{"compound": "KHBr2", "space_group": "P63/mmc", "system": "neutral Br vacancy, 32-atom cell", "method": "HISS", "calculated maximum bandgap in the neighbourhood of the Fermi energy [eV]": 3.888, "calculated highest occupied to lowest unoccupied eigenvalue gap [eV]": 3.888, "net magnetic moment of the simulation cell (spin only) [Bohr magnetons]": 1, "maximum spin magnetic moment on a single atom [Bohr magnetons]": 0.677}
{"compound": "TiVInC(11-20) surface", "space_group": "P63mc", "system": "4.6 Å film", "method": "MACE-MPA-0 (machine-learned potential)", "specific surface energy [J/m²]": 2.02}
{"compound": "HfZr3NbN5(110) surface", "space_group": "I4mm", "system": "6.8 Å film", "method": "HSE06 hybrid DFT", "remark": "doubtful: it includes the strain energy of another functional's geometry", "specific surface energy [J/m²]": 1.50}
{"compound": "Ti3TaNb", "space_group": "C2/m", "method": "DFT (PBEsol)", "remark": "without LO-TO splitting", "highest optical phonon frequency at Γ [cm^-1]": 230}